First-principles data

According to DD-PBE0 on HSE06 geometries, a complex of an Y substitutional on Hf and a F substitutional on O (Y$_{Hf}$–F$_{O}$) in o-HfO$_2$ (Pca2$_1$, no. 29) (charge -1, spin 1/2, on the O site with 3 Hf at a mean 2.10 Å, about C1 symmetry, nucleus: Hf with 7 O at 2.06 to 2.22 Å, 3.38 Å from the atom with the most spin) (remark: hardly checked against measurements for such a metal; this charge is never the stable one; the electron may be partly the host's own; the orbital term is left out, and may be large; the isotropic part lacks core polarization) has an isotropic hyperfine coupling constant of ¹⁷⁷Hf of 30.6 MHz and an axial part (A∥ − A$_{iso}$)/2 of the ¹⁷⁷Hf hyperfine tensor of -0.95 MHz.